Computed values

Task: estimate the transition-state theory on optB88-vdW//r²SCAN+rVV10 result for the reaction MoCl5 → MoCl4* + Cl* at a full inhibitor layer of benzaldehyde (bound by benzaldehyde → benzaldehyde*; 2.2 per nm²), less one molecule per cell, on pristine TiN(100) (1.78 nm² supercell, gas pressure 10 Pa) (remark: not checked against measurements; an unconfirmed saddle; its electronic state is in doubt; other bonds change too; the inhibitors move aside, over an unknown barrier; with estimated vibrations).
Answer: Arrhenius Ea of the reaction from the adsorbed state at 400 °C 0.72 eV, lg(k/s⁻¹) for the reaction starting from the adsorbed state, 400 °C 7.8, log10(k_rev/s⁻¹) at 400 °C 7.1 and log10(r_fwd / s⁻¹) per site at 400 °C, reverse reaction neglected 4.1

Task: estimate the transition-state theory on rev-vdW-DF2//r²SCAN+rVV10 result for the reaction [C6H6N]* + MoO2Cl2 → Cl* + [C6H6N]MoO2Cl at a full inhibitor layer of aniline (bound by aniline → C6H6N* + ½ H2; 3.9 per nm²), less one molecule per cell, on (2×1)-O/Mo(110) with 1/2 ML of O at 3-fold sites (1.82 nm² supercell, gas pressure 10 Pa) (remark: not checked against measurements; a lower path may exist; from a constrained structure, not a true saddle; the top may be a constrained point on the way into the layer; with estimated vibrations).
Answer: lg(r_net / s⁻¹) per site, competing pathways excluded, T = 250 °C -0.8, lg(r_net / s⁻¹) per site, competing pathways excluded, T = 400 °C 0.2 and lg(r_net / s⁻¹) per site, competing pathways excluded, T = 550 °C 0.2

Task: estimate the transition-state theory on rev-vdW-DF2//r²SCAN+rVV10 result for the reaction O-[C3H9Si]* + NiCp2 → O-Ni(C5H5)* + [C3H9Si]C5H5 (NiCp2 = bis(cyclopentadienyl)nickel) at a full inhibitor layer of (dimethylamino)trimethylsilane (bound by SiMe3(NMe2) + H* → SiC3H9* + C2H7N; 0.7 per nm²) on methylated amorphous SiO2 (a model of SiOCH), with 2.8 Si-CH3 and 1.4 OH per nm² (1.45 nm² cell, gas at 10 Pa) (remark: not checked against measurements; an unconfirmed saddle; its electronic state is in doubt; one patch of a glass that a learned potential made; the separated products may be too high; the slab may have a lower form; with estimated vibrations).
Answer: lg(r_net / s⁻¹) per site, competing pathways excluded, T = 150 °C -26.8, lg(r_net / s⁻¹) per site, competing pathways excluded, T = 250 °C -21.7 and lg(r_net / s⁻¹) per site, competing pathways excluded, T = 350 °C -18.2

Q: What does r²SCAN+rVV10 give for the reaction Hf(OiPr)4 → C12H27HfO4* + H* (by C-H scission; Hf(OiPr)4 = tetraisopropoxohafnium) at a full inhibitor layer of butanethiol (bound by BuSH → C4H9S* + ½ H2; 6.1 per nm²) on clean W(110) (supercell area of 1.48 nm²) (remark: not checked against measurements; from a constrained structure, not a true saddle; the inhibitors move aside, over an unknown barrier)?
A: The energy of the transition state with respect to the separated reactants is 3.71 eV, the activation barrier from the adsorbed state is 4.43 eV and the inhibitor-induced shift in transition-state energy (inhibited minus uninhibited surface, each at its best site) is 7.07 eV.

Q: What does transition-state theory on r²SCAN+rVV10 give for HfCl4 adsorbed on a full inhibitor layer of (dimethylamino)trimethylsilane (bound by SiMe3(NMe2) + H* → SiC3H9* + C2H7N; 2.8 per nm²), less one molecule per cell, on hydroxylated wurtzite ZnO(0001), with 5.6 bridging OH per nm² (1.44 nm² cell) (remark: not checked against measurements; the polar slab has an unscreened field; with estimated vibrations)?
A: The Arrhenius E_des for intact molecular desorption at 250 °C is 3.54 eV, the log10 of the attempt frequency for molecular desorption in s⁻¹ at 250 °C is 17.9, the log10 of the molecular desorption rate constant in s⁻¹ at 150 °C is -24.2, the log10 of the molecular desorption rate constant in s⁻¹ at 250 °C is -16.2 and the log10 of the molecular desorption rate constant in s⁻¹ at 350 °C is -10.7.

Task: estimate the ωB97M-V//r²SCAN+rVV10 result for tricarbonyl(trimethylenemethane)ruthenium adsorbed on a-HfO₂ with 6.7 F/nm² (supercell area of 1.19 nm²) (remark: not checked against measurements; one patch of a glass that a learned potential made; the slab has a lower form).
Answer: molecular adsorption energy (negative if bound) -1.09 eV

Task: estimate the transition-state theory on ωB97M-V//r²SCAN+rVV10 result for (tert-butyl)phosphine adsorbed on Si0.5Ge0.5(100)-(2×1), with one H on each dimer atom (1.22 nm² cell) (remark: not checked against measurements; one random arrangement of the alloy).
Answer: log10 of the molecular desorption rate constant in s⁻¹ at 150 °C 12.0 and log10 of the molecular desorption rate constant in s⁻¹ at 250 °C 12.8

Task: estimate the r²SCAN+rVV10 result for TiI4 adsorbed on a full inhibitor layer of aniline (bound by aniline → C6H6N* + ½ H2; 5.4 per nm²), less one molecule per cell, on clean Cu(111) (supercell area of 1.48 nm²) (remark: not checked against measurements).
Answer: molecular adsorption energy (negative if bound) -0.47 eV

Task: estimate the transition-state theory on rev-vdW-DF2//r²SCAN+rVV10 result for the reaction Ru(chd)(CO)2* + H2 → Ru(chd)(CO)(H2)* + CO on a-Al₂O₃ (7.2 OH nm⁻²) bearing Ru(chd)(CO)₂* from Ru(chd)(CO)₃ → Ru(chd)(CO)₂* + CO (1.11 nm² supercell, gas pressure 10 Pa) (remark: not checked against measurements; one patch of a glass that a learned potential made; the ligand could probably leave far faster unaided; the slab has a lower form).
Answer: lg(k/s⁻¹) for the reaction starting from the adsorbed state, 250 °C -4.5

Q: What does transition-state theory on HSE06-D3(BJ)//r²SCAN+rVV10 give for the reaction O-[C3H9Si]* + HfCl4 → O-HfCl3* + [C3H9Si]Cl at a full inhibitor layer of (dimethylamino)trimethylsilane (bound by SiMe3(NMe2) + H* → SiC3H9* + C2H7N; 3.4 per nm²), less one molecule per cell, on Si(100)(2×1) saturated with one OH/H pair per dimer (all OH on one side of the row) (1.18 nm² supercell, gas pressure 10 Pa) (remark: not checked against measurements; with estimated vibrations)?
A: The lg(k/s⁻¹) for the reaction starting from the adsorbed state, 250 °C is -8.4.

Q: What does r²SCAN+rVV10 give for the reaction MoO2Br* + H2 → MoHOBr(OH)* on amorphous TiO₂ with 4.1 OH per nm², carrying the product of O-H* + MoO₂Br₂ → O-MoO₂Br* + HBr (supercell area of 1.46 nm²) (remark: not checked against measurements; one patch of a glass that a learned potential made; the precursor's own reaction is doubtful)?
A: The activation barrier from the adsorbed state is 1.49 eV, the energy of the transition state with respect to the separated reactants is 1.40 eV and the ΔE, separated reactants → adsorbed products is -0.08 eV.

Q: What does transition-state theory on rev-vdW-DF2//r²SCAN+rVV10 give for the reaction HfCp2Me2 → C12H15Hf* + H* (by C-H scission; HfCp2Me2 = bis(cyclopentadienyl)dimethylhafnium) at a full inhibitor layer of aniline (bound by aniline → C6H6N* + ½ H2; 1.9 per nm²) on clean Ru(0001) (1.57 nm² supercell, gas pressure 10 Pa) (remark: not checked against measurements; with estimated vibrations)?
A: The Arrhenius Ea of the reaction from the adsorbed state at 250 °C is 0.18 eV, the lg(k/s⁻¹) for the reaction starting from the adsorbed state, 250 °C is 8.8, the log10(k_rev/s⁻¹) at 250 °C is 5.3 and the lg of the reactive collision probability at the surface at 250 °C is -3.1.

Task: estimate the transition-state theory on optB88-vdW//r²SCAN+rVV10 result for the reaction Ru(tmm)(CO)3 → Ru(tmm)(CO)2* + CO* (Ru(tmm)(CO)3 = tricarbonyl(trimethylenemethane)ruthenium) at a full inhibitor layer of 3-hexyne (bound by hexyne → C6H9* + ½ H2; 3.4 per nm²) on bare Co(0001) (1.47 nm² cell, gas at 10 Pa) (remark: not checked against measurements; from a constrained structure, not a true saddle; the top is only an upper limit; the top may be a constrained point on the way into the layer; with estimated vibrations).
Answer: lg(k/s⁻¹) for the reaction starting from the adsorbed state, 250 °C -9.5

Task: estimate the transition-state theory on rev-vdW-DF2//r²SCAN+rVV10 result for the reaction O-H* + Mo(NtBu)2(NMe2)2 → O-Mo(NtBu)2(NMe2)* + HNMe2 (Mo(NtBu)2(NMe2)2 = bis(tert-butylimido)bis(dimethylamido)molybdenum) on wurtzite-type CoO(0001) surface with a bridging OH coverage of 5.7 nm⁻² (model of the native oxide of Co) (1.40 nm² supercell, gas pressure 10 Pa) (remark: not checked against measurements; this method nearly closes the oxide's gap).
Answer: Ea,des of the gaseous product at 250 °C (Arrhenius) 0.66 eV and decadic logarithm of the rate constant for release of the gaseous product from the surface in s⁻¹ at 250 °C 12.1

Task: estimate the r²SCAN+rVV10 result for the reaction Mo(PhEt)* + H2 → MoH(PhEt)* + H* (with that H on an atom that held the fragment) on amorphous WO3 with 4.1 OH per nm² (a model of tungsten's native oxide), carrying the product of Mo(PhEt)2 → Mo(PhEt)* + PhEt (supercell area of 1.46 nm²) (remark: not checked against measurements; one patch of a glass that a learned potential made; the path runs on past a lower product; the precursor's own reaction is doubtful).
Answer: ΔE, separated reactants → adsorbed products 0.25 eV

Task: estimate the transition-state theory on r²SCAN+rVV10 result for H2 adsorbed on a full inhibitor layer of ethanol (bound by EtOH → C2H5O* + H*; 5.1 per nm²) on clean (001) surface of C54-TiSi₂ (supercell area of 1.57 nm²) (remark: this method missed its lab check on layers' densities and losses; the reference surface relaxed to a lower form; the slab has a lower form).
Answer: log10 of the attempt frequency for molecular desorption in s⁻¹ at 250 °C 11.0, log10 of the molecular desorption rate constant in s⁻¹ at 150 °C 11.7, log10 of the molecular desorption rate constant in s⁻¹ at 250 °C 11.6, log10 of the molecular desorption rate constant in s⁻¹ at 350 °C 11.5 and log10 of the molecular desorption rate constant in s⁻¹ at 450 °C 11.4